First-principles data

When the loss of one H atom from adsorbed CH3N to the Mo(111) surface, leaving CH2N* and H* is calculated with r2SCAN+rVV10//rev-vdW-DF2 (remark: the same calculation in rev-vdW-DF2 missed its lab check), the transition-state energy relative to the adsorbed reactant is 0.46 eV.
When the loss of one H atom from adsorbed Ru(CH3) to the Ru(0001) surface, leaving Ru(CH2)* and H* is calculated with r2SCAN+rVV10//rev-vdW-DF2 (remark: the same calculation in rev-vdW-DF2 missed its lab check), the transition-state energy relative to the adsorbed reactant is 0.49 eV.